Computed values

With HSE06, we obtain for Th2B2O7 (space group P-1) a theoretical minimum direct band gap of 6.35 eV, a density ρ of 8.29 g/cm^3 and an energy above the lowest-energy combination of other phases of 42 meV atom⁻¹.